{"compound": "PbSO", "space_group": "P2_13, #198", "method": "PBEsol", "remark": "doubtful: the cell and its end members may not have kept one structure", "energy of mixing from PbO2 and PbS2 in the Pa-3 structure [meV/atom]": 237.7}
{"compound": "BaPtSi3(100)", "space_group": "I4mm, #107", "system": "film thickness 6.6 Å", "method": "r2SCAN", "mean distance to the nearest neighbour [Å]": 2.623, "distance between the film's outermost nuclei [Å]": 4.783, "shortest distance between two atoms [Å]": 2.370}